DFT results

formula	space group	system	method	remark	magnetic moment [μB/atom]	expt.
tetragonal Au3Ti2	#129	-	LDA (VWN)	-	0.00	-
tetragonal IrNiSnTi	#119	same cell size and shape as TiIrRhSn	LDA+SOC	-	0.21	-
Fe2CuAl3	P4/mmm	-	r²SCAN	doubtful: the run may have ended in a false, metastable or unconverged electronic or spin state	0.00	-
Ti2CrN	R-3m	on the lattice of Zr2CrN	r²SCAN	-	1.13	-
trigonal Ga2NiRh3	#164	shear strain of +1.5% between the [0001] and [11-20] directions	vdW-DF-cx	-	0.15	-
orthorhombic IrMnNiV	#47	uniaxial strain ε = +2% along [100]	r²SCAN	doubtful	0.61	-
tetragonal Fe5Ni	#123	uniaxial strain ε = +3% along [001]	WC	not the ground state	2.13	-
tetragonal Mn2PtW	#123	-	LDA	-	0.36	-
tetragonal GdIr2Si2	#139	-	rev-vdW-DF2+U+SOC	-	0.00	-
Na3MnH6	R-3	-	TASK	-	0.40	-
CrC	Fm-3m	+0.8% biaxial strain in the (110) plane	HSE06	-	0.97	-
Heusler InMnPd2	-	-	LDA	-	1.01	-
Rb2V2Br5Cl	Amm2	-	HSE03	not the ground state	0.60	-
tetragonal MnO6SeSr2	#87	same cell size and shape as Sr2MnTeO6	PBEsol	-	0.30	-
trigonal As2EuMg2	#164	(0001)-plane biaxial strain: -1.5%, cell clamped out of plane	PBEsol+SOC	-	1.39	-
AlB2-type MnB2	P6/mmm	-0.75% uniaxial strain along [1-100]	LDA	-	0.00	unstrained MnB2 (AlB2 type, P6/mmm): saturation moment per atom = 0.0833 μB (bulk magnetic measurements)